At the GGA-PBE level, L12 NbRh3 shows a bulk elastic modulus of 253 GPa. According to GGA-PBEsol, MgZn2O3 (P-3m1) (+1.5% biaxial strain in the (0001) plane) (remark: without LO-TO splitting) has a top zone-centre optical mode of 545 1/cm. According to PET-MAD-S 1.6 (machine-learned potential), alpha-Ta2C (P-3m1) (+2.4% biaxial strain in the (0001) plane) (remark: without LO-TO splitting) has a top zone-centre optical mode of 623 1/cm. At the GGA-PBE level, Ga4PAs3 (I-42m) shows a cell volume per atom of 23.0 Å^3/atom.